{"compound": "(111)-cut slab of cubic HfO2 (P-43m) with 5 cationic layers and vacuum on both sides", "system": "at -4.5% biaxial strain, bare, held to its symmetry", "method": "one-shot HSE06 on r2SCAN+rVV10 orbitals and geometries", "remark": "not checked against measurements", "bulk energy difference ΔE (equally strained parent crystal minus unstrained monoclinic P21/c) [meV per cation]": 285.3}
{"compound": "freestanding (110)-oriented tetragonal ZrO2 (P42/nmc) thin film with a thickness of 6 cation layers", "system": "indexed on a 3.6 × 3.6 × 5.2 Å cell, at -1.5% biaxial strain, bare", "method": "PBEsol on r2SCAN+rVV10 geometries", "remark": "not checked against measurements", "bulk energy difference ΔE (equally strained parent crystal minus unstrained monoclinic P21/c) [meV per cation]": 89.3}